Computed values

4H-SiC, vanadium incorporated on the Si sublattice adjacent to a C vacancy defect, on the hexagonal C and hexagonal Si sites, magnetic moment 1 μB in the +2 charge state and 2 μB in the +1 state, metastable configuration at charge +2 | HISS + one-dimensional multiphonon theory with HSE06 coupling (remark: such values missed their lab check badly, and real capture can be far faster) | direct multiphonon-emission cross section for valence-band hole capture at room temperature, q = +1 6.1e-18 cm²